Computed values

PBEsol run on La₂NiZn (Amm2), at 1.5 GPa finished: lowest Γ-point phonon frequency excluding acoustic modes (imaginary reported as negative) = 52.76 cm^-1
PBEsol run on LaIr2B2C (I4/mmm) finished: lowest Γ-point phonon frequency excluding acoustic modes (imaginary reported as negative) = 102.8 cm^-1
r2SCAN run on InCu₃S₂ (C2/m) finished: lowest Γ-point phonon frequency excluding acoustic modes (imaginary reported as negative) = -32.21 cm^-1
rVV10 run on RuSe₂ (ruthenium diselenide) (C2/m), +3.6% shear strain between [001] and [010] finished: lowest Γ-point phonon frequency excluding acoustic modes (imaginary reported as negative) = 96.35 cm^-1
PBEsol run on ordered W₀.₅Mo₀.₅Ge₀.₅Si₁.₅ (Cm) finished: lowest Γ-point phonon frequency excluding acoustic modes (imaginary reported as negative) = 151.8 cm^-1, electron-phonon coupling constant λ = 0.096, electron mean free path at room temperature = 35.62 nm
r2SCAN run on cubic antiperovskite Ca₃AuN, +2.4% uniaxial strain along [001] finished: lowest Γ-point phonon frequency excluding acoustic modes (imaginary reported as negative) = 64.51 cm^-1
LDA run on CuSnSb₂ (Cmmm) finished: lowest Γ-point phonon frequency excluding acoustic modes (imaginary reported as negative) = 66.82 cm^-1
r2SCAN run on rock-salt scandium nitride (Fm3̄m), -1.5% biaxial strain in the (110) plane finished: lowest Γ-point phonon frequency excluding acoustic modes (imaginary reported as negative) = 302.6 cm^-1
r2SCAN run on La2Ag2O5 (C2/m), at 2 GPa finished: lowest Γ-point phonon frequency excluding acoustic modes (imaginary reported as negative) = 68.64 cm^-1
PET-OMAD-S (machine-learned potential) run on ordered CdS₀.₂Se₀.₂Te₀.₆ (R3m), +1.6% uniaxial strain along [0001] finished: lowest Γ-point phonon frequency excluding acoustic modes (imaginary reported as negative) = 20.20 cm^-1
HSE06 run on CaVO3 (Cmcm) finished: lowest Γ-point phonon frequency excluding acoustic modes (imaginary reported as negative) = 69.26 cm^-1
PET-OMat-S (machine-learned potential) run on MgVRh₂ (P4/mmm) finished: lowest Γ-point phonon frequency excluding acoustic modes (imaginary reported as negative) = 107.6 cm^-1
HSE06 run on rock-salt indium monoselenide (Fm3̄m), +0.75% biaxial strain in the (001) plane finished: lowest Γ-point phonon frequency excluding acoustic modes (imaginary reported as negative) = 76.61 cm^-1
PBEsol run on In₅GaAs₃Bi₃ (P3m1) finished: lowest Γ-point phonon frequency excluding acoustic modes (imaginary reported as negative) = 17.19 cm^-1
MACE-MPA-0 (machine-learned potential) run on Au2CdZn3AlGaS8 (P1) finished: lowest Γ-point phonon frequency excluding acoustic modes (imaginary reported as negative) = 30.33 cm^-1
r2SCAN run on MnPd₂Pb (Fm3̄m) finished: lowest Γ-point phonon frequency excluding acoustic modes (imaginary reported as negative) = 90.75 cm^-1